Compound, Case, Theory, Remark, Result
cleavage of the Si–N bond of the silicon nitride cluster model Si(OH)3-NHSiH3 by H3PO4 in aqueous solution, "A-type (associative) path, +1 explicit H2O, 1 M etchant", r²SCAN-D4/SMD//B3LYP-D4, this method missed its lab check; the change with temperature is unreliable; ωB97M-V's Si-N barriers are far below those from measured etch rates, lg(k/s⁻¹) per bond from Eyring theory at 80 °C and c(etchant) = 1 mol/L 6.9; lg(k/s⁻¹) per bond from Eyring theory at 160 °C and c(etchant) = 1 mol/L 6.2
the aqueous cleavage of the Si-O bond of SiF3-OHf(OH)3 (a cluster model of a silicate of Hf) by water, "3 further explicit waters, in pure water, associative path", LC-ωPBE-D3(BJ)/SMD//B3LYP-D4, "this method missed its lab check; the change with temperature is unreliable; the metal has fewer neighbors than in many solids, so may react far more easily than its film; the metal may hold too few waters; forms with a further bridge, which can be much lower, were left out", log10 of the reaction rate per bond in 1/s from the Eyring equation for pure water at 80 °C 5.7; log10 of the reaction rate per bond in 1/s from the Eyring equation for pure water at 160 °C 6.9
the aqueous oxidation of the In-Sb bond of InCl2(H2O)-SbH2 (a cluster model of InSb) by H2O2, "3 further explicit waters, etchant at 1 mol/L, multistep oxidation", LC-ωPBE-D3(BJ)/SMD//B3LYP-D4, "this method missed its lab check; the metal has fewer neighbors than in many solids, so may react far more easily than its film; the metal may hold too few waters; ωB97M-V's barriers on metals are below measured ones", lg(k/s⁻¹) per bond from Eyring theory at 25 °C and c(etchant) = 1 mol/L -11.9
Ge-Sn bond breaking by F⁻(aq) in GeSn modeled as a GeH2(OH)-SnH3 cluster, "3 more waters included explicitly, 1 mol dm⁻³ etchant, proceeds directly with no adduct", ωB97M-V/SMD//B3LYP-D4, this method missed its lab check, lg(k/s⁻¹) per bond from Eyring theory at 25 °C and c(etchant) = 1 mol/L -8.7; dilute-limit log k at 25 °C (k = second-order Eyring rate constant per bond in M⁻¹ s⁻¹) -8.7
"aqueous cleavage of the Si-O bond of SiF-O at a corner of the prism Si6O9, on the edge between its two triangles, whose other corners bear H (a cluster model of SiO2) by acid hydrolysis with H3O⁺", "3 extra explicit H2O, [etchant] = 1 M, associative pathway", ωB97M-V/C-PCM//B3LYP-D4, "this method missed its lab check; the change with temperature is unreliable; a structure keeps a stray imaginary mode; probably too high, as the hydronium must stay beside the bond", lg(k/s⁻¹) per bond from Eyring theory at 80 °C and c(etchant) = 1 mol/L -5.2; lg(k/s⁻¹) per bond from Eyring theory at 160 °C and c(etchant) = 1 mol/L -3.8
"In–P bond scission in In(OH)2(H2O)-PH2, a molecular model of InP, via acidic hydrolysis with H3O⁺ in water", hydrolysis in 1 M etchant with 3 extra explicit solvent waters, r²SCAN-D4/SMD//B3LYP-D4, "this method missed its lab check; the change with temperature is unreliable; the metal has fewer neighbors than in many solids, so may react far more easily than its film; the metal may hold too few waters; ωB97M-V's barriers on metals are below measured ones", lg(k/s⁻¹) per bond from Eyring theory at 80 °C and c(etchant) = 1 mol/L 1.9; lg(k/s⁻¹) per bond from Eyring theory at 160 °C and c(etchant) = 1 mol/L 4.0
the aqueous cleavage of the Si-O bond of Si(OH)3-OAl(OH)3⁻ (a cluster model of a silicate of Al) by OH⁻, "3 further explicit waters, etchant at 1 mol/L, associative path", r²SCAN-D4/SMD//B3LYP-D4, "this method missed its lab check; continuum solvation is poor at so high a charge; the metal has fewer neighbors than in many solids, so may react far more easily than its film; the metal may hold too few waters; forms with a further bridge, which can be much lower, were left out", lg(k/s⁻¹) per bond from Eyring theory at 25 °C and c(etchant) = 1 mol/L 1.0
"aqueous Si-Si bond cleavage of Si(OH)F-Si by water with NH3 assisting, ten-atom silicon cage capped with H, edge site, as on the (100) face (cluster model)", "3 extra explicit H2O, [etchant] = 1 M, associative pathway", ωB97M-V/C-PCM//B3LYP-D4, this method missed its lab check; the change with temperature is unreliable, lg(k/s⁻¹) per bond from Eyring theory at 80 °C and c(etchant) = 1 mol/L 3.7